Within r2SCAN, OsSn2 (I4/mcm) is found to have a volume per atom of 19.8 Å^3/atom.